We ran DFT-PBEsol on Al1 As1 In1 P1(112̄0) surface (#160) (thickness t = 8.2 Å) and found that its E_vac − E_VBM is 5.38 eV.